1. Cs$_{2}$KRbAs$_{6}$ (cesium potassium rubidium arsenide) [Fmm2]: HSE06 mean bond length at the K site for 10-fold coordination 3.606 Å